{"formula": "FeCoPt2", "sg": "Fm-3m, no. 225", "xc": "MACE-MPA-0 (machine-learned potential)", "remark": "not the ground state", "elastic modulus C11 [GPa]": 109.4, "elastic modulus C12 [GPa]": 247.0, "elastic modulus C44 [GPa]": 122.8}
{"formula": "PbSe", "sg": "F-43m, no. 216", "xc": "LAK", "remark": "doubtful: the cell is unstable against strain in DFT", "elastic modulus C11 [GPa]": 33.40, "elastic modulus C12 [GPa]": 30.54, "elastic modulus C44 [GPa]": -5.31}
{"formula": "GeSiN2", "sg": "R3m, no. 160", "xc": "PET-MAD-S 1.6+D3(BJ) (machine-learned potential)", "remark": "doubtful: the cell is unstable against strain in DFT", "elastic modulus C11 [GPa]": 346.4, "elastic modulus C12 [GPa]": 102.9, "elastic modulus C13 [GPa]": -4.13, "elastic modulus C33 [GPa]": 22.68, "elastic modulus C44 [GPa]": -3.64}
{"formula": "Ru2CoNiGe4", "sg": "R-3m, no. 166", "xc": "SevenNet-0 (machine-learned potential)", "remark": "doubtful: it relaxed to a cell whose proportions differ from the given one's by over 8%", "elastic modulus C11 [GPa]": 217.1, "elastic modulus C12 [GPa]": 180.1, "elastic modulus C13 [GPa]": 149.5, "elastic modulus C33 [GPa]": 154.1, "elastic modulus C44 [GPa]": -18.27}
{"formula": "Ga2InHf2N5", "sg": "R-3m", "xc": "SevenNet-l3i5 (machine-learned potential)", "elastic modulus C11 [GPa]": 281.1, "elastic modulus C12 [GPa]": 163.3, "elastic modulus C13 [GPa]": 48.42, "elastic modulus C33 [GPa]": 170.1, "elastic modulus C44 [GPa]": -28.48}
{"formula": "Ta2MoHg", "sg": "Fm-3m, no. 225", "xc": "GGA-PBEsol", "remark": "doubtful: the cell is unstable against strain in DFT", "elastic modulus C11 [GPa]": 198.8, "elastic modulus C12 [GPa]": 216.2, "elastic modulus C44 [GPa]": 69.80}
{"formula": "B7N6Sb", "sg": "I-4m2, no. 119", "xc": "SevenNet-l3i5 (machine-learned potential)", "elastic modulus C11 [GPa]": 613.6, "elastic modulus C12 [GPa]": 142.8, "elastic modulus C13 [GPa]": 170.3, "elastic modulus C33 [GPa]": 320.5, "elastic modulus C44 [GPa]": -52.91}
{"formula": "Cd2AsCl", "sg": "R-3m, no. 166", "xc": "PET-OMAD-S (machine-learned potential)", "elastic modulus C11 [GPa]": 61.96, "elastic modulus C12 [GPa]": 51.35, "elastic modulus C13 [GPa]": 37.53, "elastic modulus C33 [GPa]": 62.68, "elastic modulus C44 [GPa]": 5.80}
{"formula": "CaIn2Te4", "sg": "I-4, no. 82", "xc": "SevenNet-l3i5+D3(BJ) (machine-learned potential)", "elastic modulus C11 [GPa]": 49.46, "elastic modulus C12 [GPa]": 18.50, "elastic modulus C13 [GPa]": 14.90, "elastic modulus C33 [GPa]": 13.13, "elastic modulus C44 [GPa]": 3.73}
{"formula": "PbHgS2", "sg": "P3m1", "xc": "MACE-MPA-0 (machine-learned potential)", "elastic modulus C11 [GPa]": 44.07, "elastic modulus C12 [GPa]": 23.02, "elastic modulus C13 [GPa]": 22.61, "elastic modulus C33 [GPa]": 38.92, "elastic modulus C44 [GPa]": -6.98}
{"formula": "Ga2SbCl", "sg": "R-3m, no. 166", "xc": "PET-OMat-S (machine-learned potential)", "elastic modulus C11 [GPa]": 33.94, "elastic modulus C12 [GPa]": 29.65, "elastic modulus C13 [GPa]": 20.21, "elastic modulus C33 [GPa]": 43.64, "elastic modulus C44 [GPa]": -8.30}
{"formula": "B2 NbRu", "sg": "Pm-3m", "xc": "PET-OMat-S (machine-learned potential)", "remark": "doubtful: the cell is unstable against strain in DFT", "elastic modulus C11 [GPa]": 200.8, "elastic modulus C12 [GPa]": 236.7, "elastic modulus C44 [GPa]": 57.11}
{"formula": "Ca6MgTl", "sg": "R-3m, no. 166", "xc": "SevenNet-l3i5 (machine-learned potential)", "elastic modulus C11 [GPa]": 30.26, "elastic modulus C12 [GPa]": 17.34, "elastic modulus C13 [GPa]": 12.03, "elastic modulus C33 [GPa]": 40.92, "elastic modulus C44 [GPa]": 2.19}
{"formula": "PdFe", "sg": "Pm-3m", "xc": "SevenNet-l3i5 (machine-learned potential)", "remark": "not the ground state", "elastic modulus C11 [GPa]": 162.6, "elastic modulus C12 [GPa]": 232.2, "elastic modulus C44 [GPa]": 101.3}
{"formula": "TiSi2", "sg": "Fm-3m, no. 225", "xc": "GGA-PBE", "remark": "doubtful: the cell is unstable against strain in DFT", "elastic modulus C11 [GPa]": -0.51, "elastic modulus C12 [GPa]": 129.5, "elastic modulus C44 [GPa]": -34.83}
{"formula": "Ga2AlNSb2", "sg": "P3m1, no. 156", "xc": "PET-OMat-S (machine-learned potential)", "elastic modulus C11 [GPa]": -18.62, "elastic modulus C12 [GPa]": 119.8, "elastic modulus C13 [GPa]": 36.62, "elastic modulus C33 [GPa]": 104.4, "elastic modulus C44 [GPa]": 4.39}
{"formula": "Ti", "sg": "Fm-3m, no. 225", "xc": "PET-OMAD-S (machine-learned potential)", "elastic modulus C11 [GPa]": 87.37, "elastic modulus C12 [GPa]": 103.5, "elastic modulus C44 [GPa]": 50.32}
{"formula": "ZrSi2C2Sn", "sg": "P3m1, no. 156", "xc": "PET-OMAD-S (machine-learned potential)", "elastic modulus C11 [GPa]": 168.0, "elastic modulus C12 [GPa]": 109.9, "elastic modulus C13 [GPa]": 67.38, "elastic modulus C33 [GPa]": 326.6, "elastic modulus C44 [GPa]": -296.3}
{"formula": "Ru2P3", "sg": "P6_3/mmc, no. 194", "xc": "MACE-MPA-0 (machine-learned potential)", "elastic modulus C11 [GPa]": 138.1, "elastic modulus C12 [GPa]": 142.0, "elastic modulus C13 [GPa]": 88.76, "elastic modulus C33 [GPa]": 181.1, "elastic modulus C44 [GPa]": -31.94}
{"formula": "K3As5O9", "sg": "P31m, no. 157", "xc": "r²SCAN", "remark": "doubtful: the cell is unstable against strain in DFT", "elastic modulus C11 [GPa]": 32.80, "elastic modulus C12 [GPa]": 11.41, "elastic modulus C13 [GPa]": 2.91, "elastic modulus C33 [GPa]": 23.15, "elastic modulus C44 [GPa]": -8.78}
{"formula": "KLiTa2O6", "sg": "R3, no. 146", "xc": "SevenNet-0+D3(BJ) (machine-learned potential)", "elastic modulus C11 [GPa]": 172.9, "elastic modulus C12 [GPa]": 25.74, "elastic modulus C13 [GPa]": 53.84, "elastic modulus C33 [GPa]": 221.5, "elastic modulus C44 [GPa]": 3.90}